DFT results

formula	space group	theory	E_f [eV per atom]
Y2GeBr2	R-3m, no. 166	r2SCAN+D4	-1.70
TbCrO4	I41/a	r2SCAN+U	-2.80